Computed values

crystal; space group; method; elastic shear modulus [GPa]; tensile modulus [GPa]
Cu5Re2O10; P-1; r²SCAN; 11; 29
MgV2Mo6S16; Pnnm; r²SCAN; 36; 89